## GeHf2O6 (C222)
GGA-PBEsol results
E_form: -2.77 eV per atom